Os3 Sc1 Ti2 (space group #123) by DFT (r2SCAN) => computed band gap 0.00 eV
Al3 Pb1 Te4 (space group #164) by r²SCAN+rVV10 => computed band gap 0.15 eV